DFT results

tetragonal Ba2NiAgN in No. 123 by DFT (r2SCAN) -> unit cell dimension a 5.796 Å, c lattice constant 3.568 Å, mass per unit volume 6.306 g/cm^3, mean NN distance 2.553 Å
monoclinic BiIn2SbTe6 in No. 8, shear strain of +6.75% between the [100] and [010] directions by HSE06+D3(BJ) -> calculated E_gap 0.00 eV